Calculated properties

Formula  Symmetry  System  Method  Remark  Result
triclinic Ga4GeSi3O14  #1  NM calculation  DFT-r2SCAN  -  E_form -2.35 eV per atom
rock-salt scandium bismuthide  #225  NM calculation  DFT-r2SCAN  -  E_form -0.84 eV per atom
tetragonal TiLaKO4  #129  -  G0W0 with the Bethe-Salpeter equation (from r2SCAN)  -  lowest zero-momentum exciton energy EX (G0W0/BSE) 4.28 eV; calculated exciton binding energy included in the optical gap 0.55 eV
orthorhombic GaHo3O6  #36  (110) surface plane  DFT-r2SCAN  4f levels left out  ionization energy 5.68 eV
monoclinic Sr2GeS4  #11  -  DFT-r2SCAN  -  m*_DOS,e 1.12 m_0; DOS effective mass md* for holes 1.59 m_0; minimum interband spacing to the next-higher band over near-edge electron states 0.13 eV; minimum directional electron effective mass 0.61 m_0; maximum directional electron effective mass 2.04 m_0; splitting between the spin-up and spin-down conduction band minima 0.00 eV
orthorhombic TiGe  #62  (001) surface plane  DFT-r2SCAN  -  r2SCAN-calculated energy of nondissociative adsorption of H2O -0.94 eV
monoclinic Y5Si4  #14  -  DFT-r2SCAN  -  volume 23.5 Å^3/atom
cubic ReHf2Li  #225  (110) surface plane, slab: large  BEEF-vdW, on RPBE's structures  -  ΔE_OH* (BEEF-vdW) -2.91 eV
cubic Cd8Te7Se  #216  Li_i defect  a hydrogen-like model (on r2SCAN+rVV10's band mass)  a hydrogen-like estimate  EC − ED 0.01 eV; distance of the deepest charge transition level from the closer band edge 0.01 eV
orthorhombic Zn2Ni5Si  #65  (221) surface plane, NM calculation  DFT-r2SCAN  -  E_surf 1.80 J/m²
Y2Ir3Si4  Cmce  -  DFT-r2SCAN  -  E_form -1.00 eV per atom
hexagonal Gd3La  #194  -  DFT-r2SCAN  -  volume 35.4 Å^3/atom
AlTaO4  Pbcn  -  DFT-r2SCAN  -  shear modulus 143 GPa; Young's modulus 363 GPa
tetragonal ScAgSr2O4  #123  -  DFT (LDA)  -  B0 106 GPa
tetragonal terbium orthophosphate (TbPO4)  #141  V_Tb (q = 0) defect  r2SCAN with the RPA's correction  -  terbium vacancy energy E_vac with the random-phase approximation (RPA) correction 17.82 eV
orthorhombic PbGaZnSb3  #44  (013) surface plane  r2SCAN+rVV10  -  E_surf 0.54 J/m²
cubic PtSrSi  #198  (520) surface plane  DFT-r2SCAN  -  work function φ 3.51 eV
hexagonal SnIrMg2  #194  -  DFT-r2SCAN  -  shear modulus 49 GPa; Young's modulus 127 GPa
hexagonal TiCs2Ge3O9  #176  -  DD-r2SCANH with spin-orbit coupling  -  calculated E_gap 6.39 eV
hexagonal Zn2Pt3Hf3  #193  -  DFT-r2SCAN  -  crystallographic density Dx 14.88 g cm⁻³; energy relative to competing phases 64 meV/atom; cohesive energy per atom 5.83 eV per atom; D(EF) 0.62 per eV per atom
monoclinic Ir2Fe3  #12  -  DFT-r2SCAN  -  largest local moment 3.03 μB; μ_0M_s 0.00 T; magnitude of the spin polarisation of the Fermi-level density of states 0.00 %; magnetic energy difference ΔE = E_other − EFM (lowest-energy other order) -83 meV per magnetic atom
tetragonal Ga3NiYGe  #107  -  r2SCAN+rVV10  -  B0 97 GPa
cubic GaCo2Li  #225  NM calculation  DFT-r2SCAN  -  volume 10.9 Å^3/atom
Ti3Cu3O  Fd-3m  (111) surface  RPBE  -  DFT-RPBE adsorption energy E_ads of H -0.85 eV; CH3 adsorption energy using the revised PBE functional of Hammer, Hansen and Nørskov -0.08 eV; ΔE_H* − ΔE_CH3* from RPBE -0.78 eV